According to HSE06, TaRu3Zn2 (space group P4/mmm) has a density of states within about 0.4 eV of the Fermi level of 0.487 states/eV per atom and a highest zone-centre vibration of the computed cell of 248.7 cm⁻¹.
At the HSE06 level, Pt2Cu3Ni3 (space group Fmmm) shows a density of states within about 0.4 eV of the Fermi level of 0.293 states/eV per atom, a spin polarisation near the Fermi level of -28.78 % and a largest spin moment on one atom of 1.112 μB.
According to r²SCAN, Na2AgAuF4 (space group Pm) has a density of states within about 0.4 eV of the Fermi level of 0.191 states/eV per atom, a shear modulus (Hill average) of 19.58 GPa, a Young's modulus (Hill average) of 53.10 GPa, a highest zone-centre vibration of the computed cell of 373.9 cm⁻¹, a Poisson's ratio (Hill average) of 0.356 and a longitudinal speed of sound in a polycrystal of 3.675 km/s.
According to LDA, Zr4Ti4SiGe3 (space group I4mm) has a density of states within about 0.4 eV of the Fermi level of 0.842 states/eV per atom.
According to PBEsol, CuAuAg4 (space group C2/m) has a density of states within about 0.4 eV of the Fermi level of 0.260 states/eV per atom and a highest zone-centre vibration of the computed cell of 191.1 cm⁻¹.
According to HISS, AgSbSn (space group Pmc21) has a density of states within about 0.4 eV of the Fermi level of 0.325 states/eV per atom.
According to r²SCAN, W2Mo2Si7Ge (space group I4mm) (external pressure of 3 GPa) has a density of states within about 0.4 eV of the Fermi level of 0.103 states/eV per atom.
At the r²SCAN level, Ge4Te7Se (space group P3m1) shows a density of states within about 0.4 eV of the Fermi level of 0.537 states/eV per atom and a highest zone-centre vibration of the computed cell of 173.4 cm⁻¹.
According to SCAN+rVV10, RuZr (space group R-3m) has a density of states within about 0.4 eV of the Fermi level of 0.295 states/eV per atom.
At the HSE06 level, Ca2NiSbO6 (space group Fm-3m) shows a density of states within about 0.4 eV of the Fermi level of 0.122 states/eV per atom and a highest zone-centre vibration of the computed cell of 788.8 cm⁻¹.
At the LDA level, rocksalt TiN (space group Fm-3m) shows a density of states within about 0.4 eV of the Fermi level of 0.399 states/eV per atom, a shear modulus (Hill average) of 216.2 GPa, a Young's modulus (Hill average) of 529.2 GPa, an elastic constant C11 of 708.1 GPa, an elastic constant C12 of 124.6 GPa and an elastic constant C44 of 176.7 GPa. In the lab, it shows a shear modulus of 173 GPa (Brillouin scattering), a Young's modulus of 345 GPa, a C11 of 631 GPa (cubic), a C12 of 165 GPa (cubic) and a C44 of 170 GPa (cubic).
According to MGGAC, Hf3ZrTi2Au3Cu3 (space group Cmm2) has a density of states within about 0.4 eV of the Fermi level of 0.499 states/eV per atom.